Simulation summary

At the HSE06+D3 level, triclinic C6H8N10O10 [P-1, #2] ((010) in-plane biaxial strain of +1.6%) shows a computed minimum direct energy gap of 3.634 eV, a strain-induced change in total energy of 0.111 meV/atom and a mean biaxial stress (tension positive) of 0.585 GPa.
At the M08-SO level, orthorhombic In5GaAs3Sb3 [Pmm2, #25] ((100) in-plane biaxial strain of -0.75%) shows a computed band gap of 0.82 eV.
According to r²SCAN, tetragonal La2Ni4InSi3 [P-4m2, #115] has a ρ of 6.919 g/cc, a mean distance to the closest neighbouring atom of 2.546 Å, a unit-cell parameter a of 4.167 Å, a unit cell dimension c of 9.837 Å and an average of the 4 shortest interatomic distances from the In site of 2.530 Å.
According to PET-OMat-S (machine-learned potential), Mn3Al4 [I4/mmm] has an isotropic shear modulus μ (Hill approximation) of 77.24 GPa, a VRH-averaged elastic modulus E of 194.8 GPa, an elastic stiffness coefficient c11 of 187.3 GPa, an elastic stiffness coefficient c12 of 141.4 GPa, an elastic stiffness coefficient c13 of 100.5 GPa and an elastic stiffness coefficient c33 of 173.8 GPa.
According to r2SCAN+D3(BJ), MoTaS2Se2 [P-6m2] (-0.8% biaxial strain in the (0001) plane) has a unit-cell parameter a of 3.285 Å, a unit cell dimension c of 12.62 Å, a ρ of 7.026 g/cc, a mean distance to the closest neighbouring atom of 2.490 Å, a distance from tantalum to the closest atom in its first coordination shell of 2.458 Å and a largest Ta–ligand distance in the first coordination shell of 2.458 Å.
According to HSE, orthorhombic PbHg4S3Se2 [Imm2, #44] has a ρ of 7.203 g/cc, a mean distance to the closest neighbouring atom of 2.625 Å, a unit-cell parameter a of 4.311 Å, a unit cell dimension b of 4.351 Å, a unit cell dimension c of 31.06 Å and an average of the 4 shortest interatomic distances from the Hg site of 2.615 Å.
At the r²SCAN level, MnTiCl6 [R-3] (+2.25% shear strain between [11-20] and [0001]) shows a max. atomic spin moment ms of 4.475 Bohr magnetons, a strain-induced change in total energy of 0.944 meV/atom and a shear stress σs of 0.594 GPa.
At the GGA-PBEsol level, V7Ni [Im-3m] shows a mean atomic volume of 12.5 Å³/atom.
At the vdW-DF-cx level, monoclinic C6Cl4S4 [P2_1/c, #14] (uniaxial [001] strain of +1.2%) shows a conduction-band effective mass of 1.64 m0.
At the HSE level, rhombohedral GeC [R3m, #160] shows a ρ of 5.928 g/cc, a mean distance to the closest neighbouring atom of 1.974 Å, a unit-cell parameter a of 3.222 Å, a unit cell dimension c of 221.5 Å and an average of the 4 shortest interatomic distances from the Ge site of 1.975 Å.
According to GGA-PBEsol, monoclinic Ca2ZrSnS6 [P2_1/c, #14] ((001) in-plane biaxial strain of +1.6%) has a conduction-band effective mass of 0.45 m0.
According to BEEF-vdW, scrutinyite (PbO2) (uniaxial [100] strain of -0.8%) has a strain-induced change in total energy of 0.179 meV/atom and an applied uniaxial stress (σ > 0 for tension) of -0.602 GPa.